DFT results

## (001) TaNbGeSi₃ surface (space group P4mm)
r²SCAN results
surface energy: 1.4 J/m2